compound  theory  minimum adatom–C distance in the ground-state adsorption geometry [angstrom]  Δz from the clean surface's topmost atom, at the most stable binding site [angstrom]  Bader charge q in the most favorable site [e]  magnitude of the Hirshfeld atomic spin population N↑ − N↓ of the adatom at the minimum-energy site [Bohr magnetons]
a single In adatom on bare TiC(100)  r2SCAN+rVV10  2.33  2.42  0.45  0.00